| formula | system | method | remark | result |
|---|---|---|---|---|
| gas-phase reaction WF6(NH3) → WF6 + NH3 | - | PBE0-D3(BJ) | this method missed its lab check | bond dissociation enthalpy at 298 K 45.4 kJ mol⁻¹; ΔS of reaction at T = 298 K and p = 1 bar 135 J/(mol K) |
| gas-phase reaction In(nacnac) → In + nacnac | nacnac: N,N'-dimethyl-2,4-pentanediiminato | ωB97M-V//PBE0-D3(BJ) | not checked against measurements; spin-orbit coupling is treated only roughly | bond dissociation enthalpy at 298 K 324.2 kJ mol⁻¹; ΔG_r at 298 K and 1 bar 277 kJ mol⁻¹; ΔG_r at 500 K and 1 bar 245 kJ mol⁻¹; ΔG_r at 700 K and 1 bar 214 kJ mol⁻¹ |